Computed values

clean wurtzite ZnO(10-10) surface, etch step CH2F2(g) → CH2F (on 1 O and 1 Zn) + F (on 1 Zn), with the surface's Zn-O formed, and Zn-O parted (CH2F2 breaking its C-F bond), computational cell spanning 1.34 nm² in the surface plane by r²SCAN+rVV10 (remark: charges from the smooth valence density) -> net Bader charge on the Zn atom involved in the reaction at the transition state 1.30 e, net Bader charge on the O atom involved in the reaction at the transition state -1.17 e, net Bader charge on the C atom involved in the reaction at the transition state 0.86 e, net Bader charge on the F atom involved in the reaction at the transition state -0.67 e